{"compound": "rhombohedral scandium molybdenum oxide Sc₆MoO₁₂(10-11) slab", "space_group": "No. 148", "system": "top layer 2 O, then Sc, from the bulk band edges", "method": "r2SCAN meta-GGA", "ionisation energy [eV]": 7.16}
{"compound": "SrZn2(AsO4)2", "space_group": "P21/c", "system": "F on O's site, site 4e at 0.42 0.21 0.57", "method": "HSE06 hybrid DFT", "trap level Et − Ev (1+/1-) [eV]": 3.40, "trap depth Ec − Et (1+/1-) [eV]": 1.68}
{"compound": "HgBeTe2", "space_group": "I-42d", "system": "La on Hg's site, in the growth that favours it most", "method": "r2SCAN+rVV10 with HSE06 band edges", "remark": "further charges may be stable", "formation energy with the Fermi level at midgap [eV]": 2.23}
{"compound": "α-gallium nitride", "system": "Fᵢ–Mg_Ga center", "method": "HSE06 hybrid DFT", "remark": "Mg_Ga–F_i can rearrange into a lower defect", "net spin moment at charge 0 [μ_B]": 0, "net spin moment at charge -1 [μ_B]": 1, "net spin moment at charge -2 [μ_B]": 0}
{"compound": "orthorhombic palladium germanide Pd₄Ge(001) slab", "space_group": "No. 65", "system": "top layer Pd₂Ge, then 2 Pd", "method": "r2SCAN meta-GGA", "workfunction [eV]": 5.00}
{"compound": "monoclinic C₂H₅LiS (lithium ethanethiolate)", "space_group": "No. 14", "method": "HSE06 hybrid DFT", "calculated band gap energy Eg of the free-standing monolayer [eV]": 4.35}
{"compound": "tetragonal BaSrCu₂Se₂F₂", "space_group": "No. 99", "system": "La_Ba center, in the growth that favours it most", "method": "r2SCAN with HSE06 band edges", "remark": "further charges may be stable", "E_form at the VBM (q = +1) [eV]": -0.23}
{"compound": "monoclinic silver copper indium fluoride AgCuInF₆(110) slab", "space_group": "No. 15", "system": "top layer CuF₂ (out of CuInF₃), then F, InF (out of CuInF₃) and Ag₂F₄, from the bulk band edges", "method": "r2SCAN meta-GGA", "conduction band minimum below the vacuum level [eV]": 5.06}